DFT results

crystal	symmetry	functional	result
Ni2RhGe	Fmmm	DFT-r2SCAN	ε_2^inter(0.5 eV) 82; ε_2^inter(0.75 eV) 53; ε_2^inter(1 eV) 47; ε_2^inter(1.25 eV) 40; ε_2^inter(1.5 eV) 36; ε_2^inter(2 eV) 32
La3Pt8Cu	R3m	DFT-r2SCAN	ε_2^inter(3 eV) 15; ε_2^inter(5 eV) 9.2